DFT results

The etch step HCl(g) → Cl (on 2 Ru) + H (on 3 Ru) (HCl breaking its H-Cl bond) on bare Ru(10-10) surface (0.92 nm² cell) was studied in RPBE//r2SCAN+rVV10 (remark: not checked against measurements; its electronic state is in doubt; r2SCAN+rVV10's magnetism here may be an artefact), where its ΔE_rxn (separated reactants → product) equals -1.59 eV.